Computed values

hexagonal SbBN2 (P-6m2), with the lattice vectors of AlBN2 by PW91 => density of states within about 0.2 eV of the Fermi energy 0.384 states/eV per atom
cubic ordered Mo0.5W0.5Co2 (F-43m) by r2SCAN => density of states within about 0.2 eV of the Fermi energy 1.002 states/eV per atom, spin polarization near the Fermi level -9.81 %, largest on-site spin moment 1.692 μB